- clean TiN(100) surface, surface Ti atom (bonded to 5 N, and to O of the adsorbate; 0.1 Å below the adsorbate-free surface's top heavy atom) beside intact adsorbed SiMe3(OMe), coverage 0.86 per nm²: r2SCAN ΔSCF on r2SCAN+rVV10 geometries (remark: its lab check passed, but had no case like this) XPS chemical shift of Ti 2p3/2 from the substrate component 0.18 eV, Ti 2p3/2 initial-state shift vs. the substrate line 0.30 eV, relaxation contribution to the Ti 2p3/2 chemical shift with respect to the substrate peak -0.12 eV